Computed values

| crystal | symmetry | system | method | remark | net spin moment [μ_B/atom] |
|---|---|---|---|---|---|
| ZrCoNi6 | P4/mmm | - | r²SCAN+rVV10 | - | 0.50 |
| Ni2Co4Ir | R3m | (0001)-plane biaxial strain: -1% | BEEF-vdW | - | 1.18 |
| Co2Pd3RuSi3 | Amm2 | - | PBEsol+SOC | - | 0.21 |
| PtFeF6 | P-31c | FM state | rev-vdW-DF2 | - | 0.50 |
| Mn3Au11 | C2/m | - | r2SCAN meta-GGA | - | 0.92 |
| FeCo2PdNi4 | P-4m2 | - | optPBE-vdW | - | 1.10 |
| InPu2Ge | P4/mmm | - | PBEsol+SOC | not the ground state | 0.00 |
| Pd3V | P63/mmc | - | PBEsol+SOC | - | 0.27 |
| Co2CuIn4 | C2/m | on the lattice of Co2CuAl4 | DFT (PBEsol) | - | 0.17 |
| VNi2PO7 | Cm | FM configuration | ωB97X | - | 0.36 |
| MnCdGe | P4/nmm | - | HSEsol | - | 0.00 |
| Ni3CoPd2Pt2Mn4 | I4mm | at the lattice parameters of Mn4Fe2Pd2CoNi3 | r2SCAN meta-GGA | - | 1.66 |
| RhFeBaO6 | P312 | P = 4.5 GPa | BLYP | doubtful | 0.12 |
| Mg5Ni3O8 | R-3m | spins up-up-down | B3LYP | - | 0.12 |
| Al2MnB2 | P4/mbm | - | MGGAC | - | 0.44 |
| Mn3Co4Pd | P-4m2 | - | r2SCAN meta-GGA | doubtful | 0.77 |
| Zn2CoY3 | P4/mmm | P = 3 GPa | r2SCAN meta-GGA | - | 0.09 |
| AlCr2LuO6 | R3 | at the lattice parameters of ScCr2AlO6 | HSEsol | - | 0.60 |
| NbMnS4 | P2/m | at the lattice parameters of NbWS4 | rev-vdW-DF2 | - | 0.35 |
| Na2ScCrSe4 | P2/m | spins 120° spiral | DFT (PBEsol) | - | 0.00 |
| Al2CoIr | P4/mmm | (001)-plane biaxial strain: +3% | r2SCAN meta-GGA | - | 0.11 |
| Co2Nb | P63/mmc | (10-10)-plane biaxial strain: -1.5% | r2SCAN meta-GGA | - | 1.25 |
| CrTlF6 | R-3 | - | LDA+U | - | 0.38 |
| WMnPbO6 | P312 | 90° magnetic spiral | AM05 | - | 0.00 |